Calculations on GaInSTe₃Zn in P1 with r2SCAN yield a ΔH_f of -0.6 eV per atom.
Calculations on BiLa₄O₆Y in C2/m with PBEsol yield a ΔH_f of -2.7 eV per atom.
With PBEsol, we obtain for K₃SSe₃Ta in Cm a ΔH_f of -1.1 eV per atom.
Calculations on AlCr₂Mo in Fm-3m with PET-OMat-S (machine-learned potential) yield a ΔH_f of -0.1 eV per atom.
Calculations on As₄BGaIn₂ in P3m1 with r2SCAN-L yield a ΔH_f of 0.0 eV per atom.
Calculations on HgCd2S2Se in I-4m2 with PBEsol yield a ΔH_f of -0.4 eV per atom.
Calculations on ordered CaGa₁.₅Al₀.₅ in Cm with HSE06 yield a ΔH_f of -0.5 eV per atom.
With r2SCAN, we obtain for ordered TaW₀.₅Mo₀.₅C₂ in Amm2 a ΔH_f of -0.3 eV per atom.
With BLYP, we obtain for Ca2Ga3Zn in Cm (remark: doubtful: it includes the strain energy of another functional's geometry) a ΔH_f of -0.5 eV per atom.
Calculations on MoN₆Ti₄Zr in P3m1 with PET-OMAD-S (machine-learned potential) yield a ΔH_f of -1.7 eV per atom.
Calculations on CGaTa₂ in R3m with r2SCAN yield a ΔH_f of -0.6 eV per atom.
Calculations on AlCdLaY in F-43m with MACE-MPA-0 (machine-learned potential) yield a ΔH_f of -0.4 eV per atom.
With r2SCAN+D3(BJ), we obtain for K4BeAs2 in R-3m (remark: doubtful: it includes the strain energy of another functional's geometry) a ΔH_f of -0.6 eV per atom.
Calculations on NiSn in P63/mmc with HSE06 yield a ΔH_f of -0.3 eV per atom. In experiments on NiSn (phase not stated), the formation enthalpy is -62.7 kJ/mol (298 K).
With r2SCAN, we obtain for MoNTi in P31m a ΔH_f of -1.0 eV per atom.
Calculations on AgO₂Sr in P4/mmm with RPA@r2SCAN (remark: doubtful: it includes the strain energy of another functional's geometry) yield a ΔH_f of -1.6 eV per atom.
Calculations on Mg₃S₂Se in Cmcm with PBEsol yield a ΔH_f of -1.4 eV per atom.
Calculations on C₃Ge₇ in Imm2 with PBEsol yield a ΔH_f of 0.5 eV per atom.
Calculations on Mn₂OsSi in Pmmm with PBEsol (remark: doubtful) yield a ΔH_f of -0.3 eV per atom.
With r2SCAN, we obtain for Ti6CuPd in Pm-3 a ΔH_f of -0.2 eV per atom.
Calculations on ordered Sr₀.₅Ca₁.₅Mg₃Ga in R3m with r2SCAN+SOC yield a ΔH_f of -0.2 eV per atom.
With SevenNet-0 (machine-learned potential), we obtain for ordered SnS₀.₂₅Se₀.₇₅ in Pmmm a ΔH_f of -0.4 eV per atom.
With r2SCAN, we obtain for TiSn2 in I4/mcm a ΔH_f of -0.2 eV per atom.
With r2SCAN+rVV10, we obtain for CsF₆FrPb₂ in Fm-3m a ΔH_f of -2.7 eV per atom.
With r2SCAN+rVV10, we obtain for BrCs₆H₄I in C2/m a ΔH_f of -0.9 eV per atom.
With r2SCAN, we obtain for ordered Sr₂TeBr₀.₅Cl₁.₅ in Cm a ΔH_f of -2.5 eV per atom.
Calculations on Ag₂AlF₆Na in R-3 with WC yield a ΔH_f of -2.3 eV per atom.
With SCAN, we obtain for PtRhSi in F-43m a ΔH_f of -1.0 eV per atom.
With r2SCAN+D3(BJ), we obtain for Cu₃Ge₂Sc₃Si in P-62m a ΔH_f of -0.7 eV per atom.
Calculations on K₂SbScTe₄ in P2/m with optB86b-vdW yield a ΔH_f of -0.9 eV per atom.
With r2SCAN, we obtain for MoCu4Al in Cmmm a ΔH_f of 0.0 eV per atom.
Calculations on BiCoTe in Pmn2₁ with LDA yield a ΔH_f of -0.1 eV per atom.